{"formula": "clean AlN(11-20) surface", "case": "neutral Ca atom on Al's site, simulation cell of area 1.07 nm²", "xc": "rev-vdW-DF2//r2SCAN+rVV10", "remark": "r2SCAN+rVV10 missed its lab check; includes a rearrangement of the surface", "surface segregation energy from the fifth layer, negative if favourable [eV]": -2.97, "segregation energy from the fifth atomic layer to the second atomic layer (negative if favourable) [eV]": -0.70, "third-layer segregation energy relative to the fifth layer, negative if favourable [eV]": -0.27, "segregation energy from the fifth atomic layer to the fourth atomic layer (negative if favourable) [eV]": -0.11}